DFT results

Task: estimate the HSE06 hybrid DFT result for Rh incorporated on the Si sublattice in β-silicon nitride (charge -2, spin 3/2, about Cs symmetry, nucleus: Rh with 4 N at 2.00 to 2.07 Å, part of the defect and with the most spin).
Answer: Voronoi spin population of the atom 2.100 electrons, s-projected spin magnetization within the atom's PAW sphere 0.007 electrons, local p-channel spin population (PAW-sphere projection) 0.067 electrons, integrated d spin density inside the atomic PAW sphere 1.877 electrons and f-orbital spin population in the atom's PAW sphere 0.001 electrons